DFT results

## AlCu₂GaTe₄ [I4̄]
AMSET without the carriers' screening of phonons (r²SCAN's bands fitted to HSE06's, with spin-orbit coupling) results
p-type carrier mobility at 600 K computed with AMSET: 91 cm²/Vs
peak thermoelectric power factor (PF) for holes calculated with AMSET at 600 K: 26.4 μW/(cm K²)
Seebeck coefficient calculated with AMSET at 600 K and a hole concentration of 10¹⁹ cm⁻³: 358 μV K⁻¹
peak p-type ZT at 600 K with an assumed lattice thermal conductivity: 0.89
μ_h (AMSET, 600 K, second-best axis): 88 cm²/Vs
intrinsic hole–polar-phonon scattering rate at 600 K: 36.4 per ps

## AsInTeZn [R3m]
AMSET without the carriers' screening of phonons (r²SCAN's bands fitted to HSE06's, with spin-orbit coupling) results
p-type carrier mobility at 600 K computed with AMSET: 62 cm²/Vs
peak thermoelectric power factor (PF) for holes calculated with AMSET at 600 K: 20.6 μW/(cm K²)
Seebeck coefficient calculated with AMSET at 600 K and a hole concentration of 10¹⁹ cm⁻³: 354 μV K⁻¹
peak p-type ZT at 600 K with an assumed lattice thermal conductivity: 0.74
μ_h (AMSET, 600 K, second-best axis): 62 cm²/Vs
intrinsic hole–polar-phonon scattering rate at 600 K: 55.0 per ps

## chalcopyrite CuGaTe₂, temperature: 600, bands: hse06, carriers: holes, doping: 19
AMSET without the carriers' screening of phonons (r²SCAN's bands fitted to HSE06's, with spin-orbit coupling) results
p-type carrier mobility at 600 K computed with AMSET: 107 cm²/Vs
μ_h (AMSET, 600 K, second-best axis): 105 cm²/Vs
polar optical phonon (POP) fraction of intrinsic hole scattering at 600 K: 90 %
intrinsic hole–polar-phonon scattering rate at 600 K: 32.5 per ps
hole drift mobility μ computed using AMSET at a carrier density of 10¹⁹ cm⁻³ and 600 K: 76 cm²/Vs
AMSET electrical conductivity at 600 K for a hole concentration of 10¹⁹ cm⁻³: 122 S/cm

## As₄Be₂GeSn [I4̄]
AMSET without the carriers' screening of phonons (r²SCAN's bands fitted to HSE06's, with spin-orbit coupling) results
p-type carrier mobility at 600 K computed with AMSET: 173 cm²/Vs
peak thermoelectric power factor (PF) for holes calculated with AMSET at 600 K: 40.2 μW/(cm K²)
Seebeck coefficient calculated with AMSET at 600 K and a hole concentration of 10¹⁹ cm⁻³: 340 μV K⁻¹
peak p-type ZT at 600 K with an assumed lattice thermal conductivity: 1.06
μ_h (AMSET, 600 K, second-best axis): 181 cm²/Vs
intrinsic hole–polar-phonon scattering rate at 600 K: 23.2 per ps

## Cs₂Te₃ [Cmc2₁]
AMSET without the carriers' screening of phonons (r²SCAN's bands fitted to HSE06's, with spin-orbit coupling) results
p-type carrier mobility at 600 K computed with AMSET: 1 cm²/Vs
peak thermoelectric power factor (PF) for holes calculated with AMSET at 600 K: 2.8 μW/(cm K²)
Seebeck coefficient calculated with AMSET at 600 K and a hole concentration of 10¹⁹ cm⁻³: 531 μV K⁻¹
peak p-type ZT at 600 K with an assumed lattice thermal conductivity: 0.16
μ_h (AMSET, 600 K, second-best axis): 2 cm²/Vs
intrinsic hole–polar-phonon scattering rate at 600 K: 453.7 per ps

## FeSi₂ [Cmce]
AMSET without the carriers' screening of phonons (r²SCAN's bands fitted to HSE06's, with spin-orbit coupling) results
p-type carrier mobility at 600 K computed with AMSET: 91 cm²/Vs
peak thermoelectric power factor (PF) for holes calculated with AMSET at 600 K: 43.8 μW/(cm K²)
Seebeck coefficient calculated with AMSET at 600 K and a hole concentration of 10¹⁹ cm⁻³: 328 μV K⁻¹
peak p-type ZT at 600 K with an assumed lattice thermal conductivity: 0.93
μ_h (AMSET, 600 K, second-best axis): 94 cm²/Vs
intrinsic hole–polar-phonon scattering rate at 600 K: 33.5 per ps

## Hf₂N₂S [Immm]
AMSET without the carriers' screening of phonons (r²SCAN's bands fitted to HSE06's, with spin-orbit coupling) results
p-type carrier mobility at 600 K computed with AMSET: 19 cm²/Vs
peak thermoelectric power factor (PF) for holes calculated with AMSET at 600 K: 5.6 μW/(cm K²)
Seebeck coefficient calculated with AMSET at 600 K and a hole concentration of 10¹⁹ cm⁻³: 330 μV K⁻¹
peak p-type ZT at 600 K with an assumed lattice thermal conductivity: 0.27
μ_h (AMSET, 600 K, second-best axis): 27 cm²/Vs
intrinsic hole–polar-phonon scattering rate at 600 K: 156.7 per ps

## chalcopyrite CdP₂Si
AMSET without the carriers' screening of phonons (r²SCAN's bands fitted to HSE06's, with spin-orbit coupling) results
p-type carrier mobility at 600 K computed with AMSET: 45 cm²/Vs
peak thermoelectric power factor (PF) for holes calculated with AMSET at 600 K: 33.8 μW/(cm K²)
Seebeck coefficient calculated with AMSET at 600 K and a hole concentration of 10¹⁹ cm⁻³: 405 μV K⁻¹
peak p-type ZT at 600 K with an assumed lattice thermal conductivity: 0.84
μ_h (AMSET, 600 K, second-best axis): 41 cm²/Vs
intrinsic hole–polar-phonon scattering rate at 600 K: 56.7 per ps